Crystal  Space group  Case  Theory  Remark  Result  expt.
PbSn4Se5  I4/mmm  (100) surface, 4.2 Å film  DFT (PBEsol)  -  ionization energy 4.7 eV  -
tetragonal intermetallic Fe2CoPd  P4/mmm, tetragonal  -  DFT (PBE)  -  density of states within about 0.2 eV of the Fermi level 0.724 states/eV per atom; mean Fermi velocity 3.234 10⁵ m/s; spin polarisation near the Fermi level -58.70 %; shear modulus (Hill average) 72.63 GPa; Young's modulus (Hill average) 191.3 GPa; elastic constant C11 275.0 GPa  -
SnGe  F-43m  -  PW91  doubtful  density of states within about 0.2 eV of the Fermi level 0.058 states/eV per atom  -
monoclinic C6 Pb1 Si5  Pm, monoclinic  neutral silicon on the carbon site (Si_C) (site 3 of 6), 24-atom cell  r2SCAN meta-GGA  -  mean outward shift of the defect site's first shell of neighbours 0.212 Å; largest shift of a host atom 0.262 Å  -
trigonal hafnium tantalum niobium carbide HfTaNbC3  P3m1, trigonal  -  r2SCAN meta-GGA  -  density of states within about 0.4 eV of the Fermi level 0.274 states/eV per atom  -
monoclinic As1 Cr1 Se4  P2/m, monoclinic  -  rev-vdW-DF2  -  net moment 0.3 μB/atom  -
rhombohedral magnesium cadmium sulfide MgCdS2  R-3m, rhombohedral  aluminum on the cadmium site (Al_Cd), 1 in 7  MS2  -  computed widest gap near the Fermi level 1.846 eV; computed gap between filled and empty levels 0.000 eV  -
rhombohedral Al2 C1 S1  R3m, rhombohedral  -  HSE06 hybrid DFT  -  computed widest gap near the Fermi level 1.707 eV; computed gap between filled and empty levels 1.707 eV  -
hexagonal vanadium molybdenum nitride VMoN2  P63/mmc, hexagonal  (10-10)-oriented surface, 9.7 Å film  DFT-LDA  -  work function 5.1 eV  -
cubic intermetallic MnZn  Pm-3m, cubic  (1 1 0)-oriented surface, 4.2 Å film  WC  -  net moment 1.6 μB/atom  -
rhombohedral GST124  R3m, rhombohedral  neutral interstitial tellurium (Te_i), 28-atom cell, from the pure elements  optB88-vdW  -  defect formation energy 2.2 eV  -
Cu2O  Pn-3m  -  DFT (PBE)  -  lattice constant a 4.309 Å; density 5.942 g/cm³; mean distance to the nearest neighbour 1.866 Å; mean distance from Cu to its 2 nearest neighbours 1.866 Å  a = 4.27 Å, density 6 g/cm³ (293 to 298 K)